According to r²SCAN, an O atom (bonded to 3 In and 1 Zn; 3.65 Å from the defect) at interstitial H (charge -1; as a hydroxyl; nearest metals Zn at 2.3 Å, In at 2.5 Å, In at 2.6 Å, In at 2.8 Å and In at 2.8 Å) in amorphous In-Zn-O with In:Zn = 1:1 (remark: such values missed their lab check; a learned potential made the glass; metals trap two of the electrons, and in HSE06 such forms are almost never as stable as charge +1; includes a lasting rearrangement of the glass) has a ¹⁷O QCC (C_Q) of -1.02 MHz and an electric field gradient asymmetry parameter of 0.26.

At the LAK on r2SCAN geometries level, an O atom (bonded to 1 In and 2 Ga; 2.66 Å from the defect) at an O vacancy (charge +2; the missing O was bonded to 2 Ga and 2 Zn; nearest metals Zn at 2.1 Å, Ga at 2.3 Å, Ga at 2.4 Å, Zn at 2.4 Å and Ga at 2.9 Å) in low-density amorphous InGaZnO<sub>4</sub> (5.53 g/cm³) (remark: such values missed their lab check; a learned potential made the glass) shows a ¹⁷O QCC (C_Q) of 4.69 MHz.

At the HSE06 on r2SCAN geometries level, an O atom (bonded to 4 Zn; 1.65 Å from the defect) at interstitial H (charge +1; as a hydroxyl; nearest metals Zn at 2.3 Å, Zn at 2.4 Å, Zn at 2.4 Å, Zn at 2.6 Å and Zn at 2.6 Å) in amorphous In-Zn oxide (In:Zn = 1:3) (remark: such values missed their lab check; a learned potential made the glass) shows a ¹⁷O QCC (C_Q) of 1.64 MHz.

According to r²SCAN, an O atom (bonded to 2 In and 1 Zn; to 3 In and 1 Zn without the defect; 2.29 Å from the defect) at an O vacancy (charge +2; the missing O was bonded to 2 In and 1 Zn; nearest metals Zn at 2.0 Å, In at 2.4 Å, In at 2.5 Å, In at 3.4 Å and In at 3.5 Å) in amorphous In-Ga-Zn-O (In:Ga:Zn = 5:1:3) (remark: such values missed their lab check; a learned potential made the glass) has a ¹⁷O QCC (C_Q) of -3.92 MHz and an electric field gradient asymmetry parameter of 0.87.

At the LAK on r2SCAN geometries level, an O atom (bonded to 2 In and 2 Zn at 1.90 to 2.18 Å) in amorphous In-Ga-Zn-O (In:Ga:Zn = 3:1:2) (pristine structure from quench run 6) (remark: such values missed their lab check; a learned potential made the glass; the sign means little, as η is near 1) shows a ¹⁷O QCC (C_Q) of -2.21 MHz.

At the LAK on r2SCAN geometries level, an O atom (bonded to 1 Ga and 3 Zn; 2.96 Å from the defect) at an O vacancy holding one H (charge -1; as H on metal; the missing O was bonded to 1 In and 3 Zn; nearest metals Ga at 1.5 Å, In at 1.8 Å, Zn at 2.5 Å, Zn at 2.6 Å and Zn at 3.3 Å) in amorphous In-Ga-Zn-O (In:Ga:Zn = 1:1:4) (remark: such values missed their lab check; a learned potential made the glass; metals trap two of the electrons, and in HSE06 such forms are almost never as stable as charge +1; the sign means little, as η is near 1) shows a ¹⁷O QCC (C_Q) of -2.88 MHz.

At the LAK on r2SCAN geometries level, an O atom (bonded to 3 Ga; 2.58 Å from the defect) at an O vacancy holding two H (charge +2; as one H on metal and a hydroxyl; the missing O was bonded to 2 In, 1 Ga and 1 Zn; nearest metals Zn at 2.0 Å, Ga at 2.1 Å, In at 2.5 Å, In at 2.9 Å and Ga at 3.2 Å) in amorphous In-Ga-Zn-O (In:Ga:Zn = 1:2:1) (remark: such values missed their lab check; a learned potential made the glass) shows a ¹⁷O QCC (C_Q) of 4.98 MHz.

According to HSE06 on r2SCAN geometries, an O atom (bonded to 1 In and 2 Ga; 2.67 Å from the defect) at an O vacancy holding one H (charge +1; as H on metal; the missing O was bonded to 1 In and 3 Ga; nearest metals Ga at 1.6 Å, Ga at 2.3 Å, In at 2.4 Å, Ga at 2.5 Å and Ga at 3.1 Å) in amorphous In-Ga-Zn oxide (In:Ga:Zn = 1:3:2) (remark: such values missed their lab check; a learned potential made the glass) has a ¹⁷O QCC (C_Q) of 5.37 MHz.

According to HSE06 on r2SCAN geometries, an O atom (bonded to 2 In and 1 Ga at 1.81 to 2.19 Å) in amorphous In-Ga-Zn-O (In:Ga:Zn = 2:1:1) (pristine structure from quench run 7) (remark: such values missed their lab check; a learned potential made the glass) has a ¹⁷O QCC (C_Q) of 4.94 MHz.

According to r²SCAN, an O atom (bonded to 2 In and 2 Zn; to 2 In and 1 Zn without the defect; 3.38 Å from the defect) at an O vacancy (charge +2; the missing O was bonded to 2 In, 1 Ga and 1 Zn; nearest metals In at 2.0 Å, Zn at 2.3 Å, Ga at 2.3 Å, In at 2.7 Å and In at 3.4 Å) in amorphous In-Ga-Zn-O (In:Ga:Zn = 4:2:3) (remark: such values missed their lab check; a learned potential made the glass; the structure isn't a minimum in HSE06) has a ¹⁷O QCC (C_Q) of 2.67 MHz and an electric field gradient asymmetry parameter of 0.78.

According to HSE06 on r2SCAN geometries, an O atom (bonded to 1 In and 2 Zn; 3.97 Å from the defect) at an O vacancy holding one H (charge +1; as H on metal; the missing O was bonded to 1 In, 1 Ga and 1 Zn; nearest metals Ga at 1.6 Å, Zn at 2.0 Å, In at 2.4 Å, Zn at 3.5 Å and Zn at 3.7 Å) in amorphous In-Ga-Zn-O (In:Ga:Zn = 2:1:2) (remark: such values missed their lab check; a learned potential made the glass) has a ¹⁷O QCC (C_Q) of 4.24 MHz.

According to HSE06 on r2SCAN geometries, an O atom (bonded to 4 In; 3.93 Å from the defect) at an O vacancy holding two H (charge +2; as one H on metal and a hydroxyl; the missing O was bonded to 4 In; nearest metals In at 2.0 Å, In at 2.3 Å, In at 2.4 Å, In at 3.0 Å and In at 3.7 Å) in amorphous In2O3 (remark: such values missed their lab check; a learned potential made the glass) has a ¹⁷O QCC (C_Q) of 2.75 MHz.

At the HSE06 on r2SCAN geometries level, an O atom (bonded to 2 Ga and 1 Zn; 3.07 Å from the defect) at interstitial H (charge -1; as H on metal; nearest metals Zn at 1.7 Å, Zn at 1.8 Å, Ga at 2.5 Å, Zn at 3.1 Å and Ga at 3.3 Å) in amorphous Ga-Zn-O with Ga:Zn = 1:1 (remark: such values missed their lab check; a learned potential made the glass; usually not the lowest form at this charge) shows a ¹⁷O QCC (C_Q) of 5.70 MHz.

At the LAK on r2SCAN geometries level, an O atom (bonded to 2 In, 1 Ga and 1 Zn at 1.97 to 2.21 Å) in amorphous In-Ga-Zn-O (In:Ga:Zn = 2:2:1) (pristine structure from quench run 2) (remark: such values missed their lab check; a learned potential made the glass) shows a ¹⁷O QCC (C_Q) of 1.72 MHz.

At the r²SCAN level, an O atom (bonded to 3 Ga; 3.35 Å from the defect) at an O vacancy holding one H (charge -1; as H on metal; the missing O was bonded to 1 In and 2 Zn; nearest metals Zn at 1.6 Å, Zn at 1.9 Å, In at 2.0 Å, Zn at 3.0 Å and Zn at 3.1 Å) in amorphous In-Ga-Zn-O (In:Ga:Zn = 1:1:2) (remark: such values missed their lab check; a learned potential made the glass; it may ionize in a larger cell; metals trap two of the electrons, and in HSE06 such forms are almost never as stable as charge +1) shows a ¹⁷O QCC (C_Q) of 5.35 MHz and an electric field gradient asymmetry parameter of 0.77.